Calculated properties

## alpha-BeI2 in Ibam
PBE+D3(BJ) results
E_form: -0.8 eV atom⁻¹
observed: BeI2 (phase not stated): formation enthalpy -192.5 kJ/mol (298.15 K)